Calculated properties

CSi3 (P3m1, No. 156), Vac_C^{0} (site 2 of 2), -0.5% biaxial (0001) strain, 32-atom supercell, Si-rich conditions by DFT (r2SCAN) (remark: doubtful: it includes the strain energy of another functional's geometry) => E_form 0.42 eV
ordered Bi2Se0.5Te2.5, Vac_Te^{0} (site 2 of 3) in a sheet, relative to the pure elements, supercell of 20 atoms by DFT (r2SCAN) (remark: doubtful: it includes the strain energy of another functional's geometry) => E_form 1.47 eV
TiNbCuAl5 (P4/mmm, No. 123), Al_Ti^{0}, relative to the pure elements, supercell of 32 atoms by MACE-MPA-0 (machine-learned potential) => E_form 1.03 eV
delta-Al3Ni2, Vac_Al^{0} (11-fold site), 30-atom host supercell, Ni-rich regime by RPBE (remark: doubtful: it includes the strain energy of another functional's geometry) => E_form 2.00 eV
InGaAl2Sb4 (Pmm2), neutral H interstitial, 32-atom cell, from the pure elements by DFT (PBEsol) => E_form 1.33 eV
half-Heusler ScPtSb, Vac_Pt^{0}, relative to the pure elements, supercell of 24 atoms by PET-OMat-S (machine-learned potential) => E_form 2.23 eV
ordered Ta0.5Nb0.5STe (P-6m2, No. 187), Vac_Te^{0}, relative to the pure elements, supercell of 24 atoms by DFT (PBE) (remark: doubtful: it includes the strain energy of another functional's geometry) => E_form 0.87 eV
InGa2N2Sb (Cm, No. 8), Sb_In^{0}, relative to the pure elements, supercell of 30 atoms by DFT (r2SCAN) (remark: doubtful: it includes the strain energy of another functional's geometry) => E_form 0.68 eV
CaFCl (P4/nmm, No. 129), Vac_Cl^{0}, +0.75% biaxial (001) strain, 24-atom supercell, elemental reference states by MACE-MPA-0 (machine-learned potential) => E_form 3.43 eV
tetragonal lead titanate, Pb_Ti^{0}, relative to the pure elements, supercell of 30 atoms by PET-MAD-S 1.6 (machine-learned potential) => E_form 7.93 eV
ordered Cs0.5K0.5HF2 (I422, No. 97), Cs_K^{0}, -1.5% biaxial (001) strain, 32-atom supercell, elemental reference states by PBE+D3 (remark: doubtful: it includes the strain energy of another functional's geometry) => E_form -0.06 eV
ordered In0.75Ga0.25N (R3m, No. 160), Li_i^{0}, relative to the pure elements, supercell of 32 atoms by PET-OMat-S+D3(BJ) (machine-learned potential) => E_form -0.57 eV
BaRu2P2 (I4/mmm, No. 139), Vac_Ru^{0}, relative to the pure elements, supercell of 25 atoms by DFT (PBE) (remark: doubtful: it includes the strain energy of another functional's geometry) => E_form 1.86 eV
ordered In0.5Ga0.5Se, Vac_Se^{0} (next to 1 Ga and 2 In) in a sheet, relative to the pure elements, supercell of 48 atoms by MACE-MPA-0 (machine-learned potential) => E_form 1.89 eV
P2O5 (Fdd2), neutral O vacancy (site 3 of 3), 42-atom cell, P-rich by DFT (PBE) => E_form 1.41 eV
CoNiSi4 (P4/mmm, No. 123), Co_Ni^{0}, relative to the pure elements, supercell of 24 atoms by PET-OMat-S (machine-learned potential) => E_form -0.19 eV
Na2NiAlF7 (Imma, No. 74), Vac_Ni^{0}, relative to the pure elements, supercell of 44 atoms by DFT (PBEsol) (remark: doubtful) => E_form 3.00 eV
trigonal Te (P3121), neutral F interstitial, 27-atom cell, from the pure elements by DFT (r2SCAN) (remark: doubtful: it includes the strain energy of another functional's geometry) => E_form -1.49 eV
HfNbCN (P4/mmm, No. 123), Vac_Nb^{0}, relative to the pure elements, supercell of 32 atoms by DFT (PBE) => E_form 3.53 eV
ordered MoS0.25Se0.75Te (P3m1, No. 156), Te_Se^{0} (site 2 of 3), relative to the pure elements, supercell of 48 atoms by r2SCAN+rVV10 => E_form 0.60 eV
Hf2CN (C2/m, No. 12), Vac_Hf^{0} (site 2 of 3), relative to the pure elements, supercell of 24 atoms by DFT (PBE) => E_form 5.98 eV
molybdenum monoarsenide (P63/mmc, No. 194), Vac_Mo^{0} (site 2 of 2), 32-atom host supercell, Mo-rich regime by DFT (r2SCAN) => E_form 0.12 eV
ordered Sn0.25Ge0.75 (P-4m2, No. 115), Ge_i^{0}, 32-atom host supercell, Ge-rich regime by PET-OMAD-S (machine-learned potential) => E_form 2.10 eV
ε-ditungsten carbide, C_i^{0}, 27-atom host supercell, C-rich regime by DFT (PBE) (remark: doubtful: it includes the strain energy of another functional's geometry) => E_form 1.20 eV
AuCdSn2 (P-3m1, No. 164), Au_Sn^{0}, relative to the pure elements, supercell of 36 atoms by PET-MAD-S 1.6 (machine-learned potential) => E_form 0.07 eV
HfS2 (P63mc), neutral S vacancy (site 1 of 2), 24-atom cell, Hf-rich by PBE+D3(BJ) => E_form 1.76 eV
Ga2AlAs2P (I-4m2), neutral Ga vacancy, 30-atom cell, from the pure elements by SCAN (remark: doubtful: it includes the strain energy of another functional's geometry) => E_form 4.40 eV
antifluorite K2PtCl6 (Fm-3m), neutral Cl vacancy, 36-atom cell, from the pure elements by MACE-MPA-0 (machine-learned potential) => E_form 1.63 eV
W2Mo2S5Se3 (Pm), neutral Se-on-Mo antisite (next to 5 S and 1 Se), 24-atom cell, from the pure elements by rev-vdW-DF2 (remark: doubtful: it includes the strain energy of another functional's geometry) => E_form 6.13 eV
tin dioxide (P42/nmc, No. 137), F_i^{0}, 24-atom host supercell, Sn-rich regime by DFT (r2SCAN) => E_form 1.33 eV
RbMg2AsSe (I-4m2, No. 119), Vac_As^{0}, -1% biaxial strain in the (001) plane of the ordered structure, 25-atom supercell, referenced to the pure elements by AM05 (remark: doubtful: it includes the strain energy of another functional's geometry) => E_form 2.52 eV
LuGaO3 (C2/m, No. 12), Vac_O^{0} (site 2 of 3), relative to the pure elements, supercell of 30 atoms by SevenNet-l3i5 (machine-learned potential) => E_form 5.53 eV